DFT results

We ran PBEsol ΔSCF on r2SCAN+rVV10 geometries on an F atom (bonded to Hf of the surface) of reacted ClF3 (split into ClF2 (on Hf) and F (on Hf)) on amorphous HfO2 with 6.7 F per nm² (coverage 0.84 per nm²) (remark: its lab check passed, but had no case like this; one small patch, and a learned potential made the glass; the surface is metastable, as it has a lower form; other products may be lower) and found that its F 1s binding energy (referenced to the vacuum level of the adsorbate-free surface, calibrated to one measured line) is 689.84 eV.